compound & case & functional & remark & result \\
\hline
fluorinated MgO(111), with 13.1 bridging F per nm² & band of the antisymmetric Mg-F stretch of F bonded to three Mg (mixed with the motion of the slab's own bonds; 15 modes per cell), 0.9 nm² cell & rev-vdW-DF2 & - & mean length of the stretching bonds 1.972 Å \\
baddeleyite-type hafnium oxide & As atom occupying an O lattice site, O site with Hf coordination number 4 and average bond distance 2.20 Å, supercell moment 0 μB for charge +3, 1 μB for charge +2, metastable atomic arrangement for charge +2 & DD-r2SCAN & it has rearranged away from the named sites; one charge is never the lowest (negative U) & transition level above valence band (+3/+2) 4.21 eV; transition level below conduction band (+3/+2) 2.37 eV \\
a-Si2N2O surface with 1.7 NH2 nm⁻², 3.4 OH nm⁻² and 3.4 NH nm⁻² & reaction N-H* + AsH3 → N-AsH2* + H2, surface cell area 1.18 nm², p = 10 Pa & transition-state theory on optB88-vdW//r2SCAN+rVV10 & r2SCAN+rVV10 missed its lab check on sticking probabilities; its edge-sharing tetrahedra may be unusually reactive; one patch of a glass that a learned potential made; the slab has a lower form; with estimated vibrations & log10 of the net rate per site in s⁻¹, ignoring competing reactions (150 °C) -20.7; log10 of the net rate per site in s⁻¹, ignoring competing reactions (250 °C) -16.6; log10 of the net rate per site in s⁻¹, ignoring competing reactions (350 °C) -13.7; log10 of the net rate per site in s⁻¹, ignoring competing reactions (450 °C) -11.7 \\
Te-doped Ge (Fd-3m, 8.1×10²⁰ cm⁻³, 1.85 at.% substitutional Te) & periodic arrangement of neutral dopant atoms, undoped bulk r2SCAN cell dimensions, without spin-orbit coupling, E_CBM evaluated at L & r²SCAN & not checked against measurements; the sampled k-points may miss some valleys & Fermi level above the conduction band edge (undoped host with as many electrons in jellium) 0.553 eV \\